Q: What does r2SCAN on r2SCAN+rVV10 geometries give for a substrate-free TiO₂ film (tetragonal rutile, P42/mnm) with (001) orientation and 10 layers of cations (4 adsorbed H₂O per face in a 2×2 cell (84 Å²)) (remark: the same calculation in r2SCAN+rVV10 missed its lab check)?
A: The specific surface energy (mean of both faces, relative to the crystal and free H2O at 0 K) is 0.35 J/m2 and the ΔE per adsorbed H₂O with respect to the clean film (negative when adsorption is favored) is -1.425 eV.

Q: What does r2SCAN give for an O atom (bonded to 1 In and 2 Zn; 2.77 Å from the defect) at an O vacancy holding one H (charge -1; as H on metal; the missing O was bonded to 3 In; nearest metals In at 2.1 Å, In at 2.1 Å, In at 2.3 Å, In at 3.5 Å and Zn at 3.5 Å) in indium zinc oxide (amorphous, 1 In per 5 Zn) (remark: not checked against measurements; a learned potential made the glass; it may ionize in a larger cell; metals trap two of the electrons, and in HSE06 such forms are almost never as stable as charge +1; without the cell's charged background, about 0.2 eV higher per unit of positive charge; with the core hole its sign may differ)?
A: The initial-state oxygen 1s core-electron binding energy minus its mean value in the film without defects is -0.59 eV and the O 1s binding energy shift without final-state effects, relative to the same atom in the absence of the defect is -0.10 eV.

Q: What does scalar-relativistic Hartree-Fock give for the V + Ge system (two neutral atoms in free space) (pair energy minus the sum of the isolated-atom energies, lowest state found) (remark: not checked against measurements)?
A: The interaction energy at a separation of 2 Å is 1.566 eV and the interaction energy at a separation of 2.2 Å is -0.071 eV.

Task: estimate the harmonic transition-state theory on RPBE//rev-vdW-DF2 result for the reaction CH3C(CH2)CH3* → CH3C(CH2)CH2* + H* on Al-terminated RuAl(100) precovered with 1.9 tmm per nm² (1.07 nm² cell, tmm: trimethylenemethane) (remark: the reactant is unbound in this method, so this means little).
Answer: log10 of the forward rate coefficient in s⁻¹ at 200 °C 3.1, log10 of the forward rate coefficient in s⁻¹ at 300 °C 4.8 and log10 of the forward rate coefficient in s⁻¹ at 400 °C 6.1

Task: estimate the transition-state theory on r2SCAN+rVV10 result for the reaction HfCl4 → HfCl3* + Cl* at a full inhibitor layer of hexanethiol (bound by HexSH → C6H13S* + ½ H2; 6.1 per nm²) on bare (110) face of tungsten (in-plane cell area 1.48 nm², pressure of the gas 10 Pa) (remark: not checked against measurements; a higher saddle may lie on the way; from a constrained structure, not a true saddle; the inhibitors move aside, over an unknown barrier; the product can fall back, so it assumes a further step that takes 1 s; the top may be a constrained point on the way into the layer; with estimated vibrations).
Answer: log10 of net reaction events per site per second at 150 °C, disregarding competing reactions -27.1, log10 of net reaction events per site per second at 250 °C, disregarding competing reactions -24.6 and log10 of net reaction events per site per second at 350 °C, disregarding competing reactions -22.9

Q: What does r2SCAN+rVV10 give for the reaction Hf(OtBu)4 → Hf(OtBu)3* + OtBu* (Hf(OtBu)4 = tetrakis(tert-butoxo)hafnium) at a full inhibitor layer of pyridine (bound by pyridine → pyridine*; 2.5 per nm²) on bare (0001) face of ruthenium (1.57 nm² supercell) (remark: the inhibitors move aside, over an unknown barrier)?
A: The net Bader charge of the reacting Ru atom at the TS is 0.19 e, the net Bader charge of the reacting Hf atom at the TS is 2.60 e and the net Bader charge of the reacting O atom at the TS is -1.13 e.

Q: What does HSE06 give for an O vacancy holding one H (charge 0; as H on metal; the missing O was bonded to 3 In and 1 Ga; nearest metals In at 2.2 Å, Ga at 2.5 Å, In at 2.7 Å, In at 2.9 Å and Zn at 3.4 Å) in amorphous phase of In-Ga-Zn-O with 5:1:6 cation stoichiometry (remark: not checked against measurements; a learned potential made the glass; it may ionize in a larger cell)?
A: The energy of charge state q minus the mean energy of states q−1 and q+1 (q is never stable when positive) is 1.29 eV.

Q: What does r2SCAN+rVV10//rev-vdW-DF2 give for scission of surface-bound TiH(NH₂)Cl into surface-bound TiHCl and NH₂ on the N/Ti termination of TiN(100) (remark: this method puts whole depositions too far uphill)?
A: The reaction energy with each species adsorbed separately is 1.43 eV.